First-principles data

Calculations on N on Si's site with added H near the interface of nitrided SiO2 on 4H-SiC(11-20) (2.3 Å into the 4H-SiC from interface 1) with HSE06 hybrid DFT (remark: one site in one model; includes a wider rearrangement of the stack; the passivant doesn't stay bonded at the defect; its depth differs with its charge; not checked against measurements) yield a dissociation energy to interstitial H 6.8 Å inside the 4H-SiC, Fermi level at the top of the 4H-SiC valence band of 1.74 eV.